Computed values

| compound | functional | relaxation energy of the first electron [eV] | optical depth of the first electron [eV] | binding energy [eV] |
|---|---|---|---|---|
| three-coordinated vacancy in HfO2 (Δμ(O) = −2.6 eV) | r²SCAN (Freysoldt) | 1.11 | 2.95 | 0.000 |